DFT results

Nb₂TaP₃ (P3̄m1, #164) by PET-OMAD-S (machine-learned potential) -> polycrystalline shear modulus in the Voigt-Reuss-Hill approximation 50.37 GPa, E_Hill 138.3 GPa, C11 240.7 GPa, C12 133.2 GPa, C13 167.2 GPa, C33 219.1 GPa
Ge₂SbInTe₅ (P3m1, #156), (0001) plane strained biaxially by +2.4% by r2SCAN -> DOS within ~0.4 eV of E_F 0.222 states/eV per atom